Simulation summary

Q: What does rVV10 give for Ge substituting for C in CuC2N3 in Cmcm (1 in 12)?
A: The substitution energy is 1.88 eV.

Q: What does PBEsol give for a neutral Pt-on-Cu antisite (next to 8 Cu, 1 Ni and 3 Pt) in PtNiCu6 in C2/m (32-atom cell)?
A: The electronic DOS in a window of about ±0.4 eV centered on the Fermi energy is 0.574 states/eV per atom.

Q: What does HSE06+D3(BJ) give for a two-dimensional structure of HBiSe2O6 in Cmc2_1 (number of layers: 3) (remark: doubtful)?
A: The ionization potential is 5.93 eV.

Q: What does r2SCAN+SOC give for a neutral lanthanum vacancy (3-fold site) in LaB2C in R-3m (48-atom supercell, elemental reference states) (remark: doubtful: it includes the strain energy of another functional's geometry)?
A: The formation energy is 5.07 eV.

Task: estimate the r2SCAN result for a neutral Ge-on-Sn antisite (site 1 of 3) in SnGe in P-6m2 (36-atom cell).
Answer: avg. 1NN radial relaxation around the defect (+ outward, − inward) -0.137 angstrom and greatest distance moved by any host atom 0.143 angstrom

Task: estimate the HSE06 result for the (010) facet of ScBi3S6 in P2_1/m (7.7 Å thick film).
Answer: ionization potential 5.93 eV

Task: estimate the r2SCAN+D3(BJ)-ATM result for the (100) facet of NaAg2AsO4 in I-42m (9.9 Å thick film).
Answer: ionization potential 5.64 eV

Q: What does r2SCAN give for a magnesium dopant on a beryllium site in K2SrBe2F8 in R-3m (1 out of 8)?
A: The substitution energy is 0.64 eV.

Q: What does r2SCAN give for Li4WO5 in P-1?
A: The a-axis lattice constant is 5.060 angstrom, the b is 5.094 angstrom and the c-axis length is 7.704 angstrom.

Task: estimate the PBEsol result for a neutral antimony vacancy (5-fold site) in a sheet of BiSb2GaSe6 (periodic cell with 20 atoms) (remark: doubtful).
Answer: CBM depth below vacuum 5.27 eV

Task: estimate the GAM result for Ba2CuAuAs2 in C2/m.
Answer: electronic DOS in a window of about ±0.4 eV centered on the Fermi energy 0.161 states/eV per atom

Task: estimate the r2SCAN result for La5Pd2Ga in Fmmm.
Answer: electronic DOS in a window of about ±0.4 eV centered on the Fermi energy 1.036 states/eV per atom

Task: estimate the r2SCAN result for HfFe4Ni in F-43m.
Answer: V/N 13.1 A^3/atom

Task: estimate the mBEEF result for ordered Ga0.5Al1.5NAs in P3m1.
Answer: electronic DOS in a window of about ±0.4 eV centered on the Fermi energy 0.091 states/eV per atom

Task: estimate the PBEsol+DMFT result for Hf5NbC3 in P31m.
Answer: largest long-lived d-shell local moment in the paramagnetic state 0.099 μ_B, maximum short-time (τ = 0) d-shell moment 1.690 μ_B and quasiparticle mass enhancement 1.017

Q: What does PBEsol give for a niobium dopant on a hafnium site (8-fold site) in Hf5Sn3 in P6_3/mcm (1 out of 20)?
A: The substitution energy is 0.15 eV.

Task: estimate the HSE06 result for BaSrFe2Rh2P4 in C222.
Answer: compression modulus 99 GPa

Task: estimate the PBEsol result for a neutral carbon interstitial defect in YPd3Al2 in P6_3/mmc (36-atom supercell, elemental reference states).
Answer: formation energy 1.74 eV

Task: estimate the r2SCAN result for AlIn2Ga3As2Sb4 in C222.
Answer: V/N 23.3 A^3/atom

Task: estimate the MACE-MPA-0 (machine-learned potential) result for the (10-10) facet of Mg4Pd2Ag3 in P-3m1 (3.9 Å thick film).
Answer: γ_surf 0.97 J/m²

Q: What does SevenNet-0 (machine-learned potential) give for Pt2NiAl4 in R-3m?
A: The elastic stiffness constant C44 is 14.56 GPa, the Poisson's ratio (Voigt–Reuss–Hill average) is 0.426, the longitudinal wave speed cL in a polycrystal is 4.262 km/s, the vt (polycrystal) is 1.531 km/s and the ΘD (elastic) is 209.7 K.

Task: estimate the r2SCAN result for a neutral cobalt vacancy (7-fold site) in V4Co5Sb5 in I-4 (periodic cell with 28 atoms).
Answer: total spin magnetic moment of the cell 1 μ_B and maximum local spin moment 1.071 μ_B

Task: estimate the PBEsol result for the (010) facet of GaAlBAs3 in Cm (5.6 Å thick film).
Answer: ionization potential 5.12 eV

Q: What does r2SCAN give for the (100) facet of ordered Ta0.75Nb0.25P in Imm2 (4.9 Å thick film)?
A: The γ_surf is 2.46 J/m².

Q: What does LDA give for the (110) facet of Rb3TaSe2Po2 in Fmm2 (17.0 Å thick film)?
A: The ionization potential is 4.83 eV.

Q: What does HSE06 give for Hf6Co4Cu5Au in Amm2?
A: The theoretical VBM–CBM gap is 0.00 eV.

Q: What does PBEsol give for the (10-10) facet of Hf6PtSe2 in P-62m (6.4 Å thick film)?
A: The γ_surf is 1.39 J/m².

Q: What does HISS give for Sc2Rh4Zn2B in I4/mmm?
A: The electronic DOS in a window of about ±0.4 eV centered on the Fermi energy is 0.276 states/eV per atom.

Task: estimate the HSE06 result for the (10-10) surface of K2HfH6 in P-62m (21.7 Å film).
Answer: γ_surf 0.40 J/m²

Task: estimate the HSE06 result for a neutral F interstitial in Ca2AsI in R-3m (28-atom cell, from the pure elements) (remark: doubtful: it includes the strain energy of another functional's geometry).
Answer: formation energy -2.59 eV

Task: estimate the r2SCAN result for a neutral tellurium-on-germanium antisite defect in Ba2GeTe2F2 in P-4m2 (periodic cell with 28 atoms).
Answer: avg. 1NN radial relaxation around the defect (+ outward, − inward) 0.172 angstrom and greatest distance moved by any host atom 0.201 angstrom

Task: estimate the SCAN result for La substituting for Yb in YbBr2 in Pbcn (1 in 8) (remark: doubtful: it includes the strain energy of another functional's geometry).
Answer: substitution energy 2.10 eV